We ran HSE06 on monoclinic CsRbAl2S4 (space group #5) and found that its theoretical band gap is 4.43 eV.
When spinel nickel germanate is calculated with PBEsol+DMFT, the theoretical band gap is 4.16 eV.
When Ga4Sn (space group C2/m) is calculated with HSE06, the theoretical band gap is 0.00 eV.
We ran HSE06 on trigonal NbTaMo4 (space group #156) and found that its theoretical band gap is 0.00 eV.
When tetragonal Ti4Pt4In2BiSb (space group #82) (uniaxial strain ε = +3% along [110]) is calculated with mBEEF, the theoretical band gap is 0.80 eV.
We ran HSE12s on tetragonal Cs2RuClBr5 (space group #107) (remark: doubtful) and found that its theoretical band gap is 2.03 eV.
We ran revM11 on tetragonal CsKSe (space group #131) (constrained to the CsRbSe lattice) and found that its theoretical band gap is 5.75 eV.
When Zn3SSeTe (space group Cm) (+2.25% shear strain between [001] and [010]) is calculated with MVS, the theoretical band gap is 2.46 eV.
When Ga3SeP2 (space group Immm) is calculated with HSE06, the theoretical band gap is 0.00 eV.
We ran PBEsol on rhombohedral TiGaO3 (space group #148) and found that its theoretical band gap is 0.00 eV.
When orthorhombic Cu2SiO3 (space group #36) ((100) biaxial strain, ε∥ = +1.6%, ε⊥ = 0) is calculated with mBEEF, the theoretical band gap is 1.45 eV.
When In2IClBr4 (space group P1) is calculated with rev-vdW-DF2, the theoretical band gap is 1.84 eV.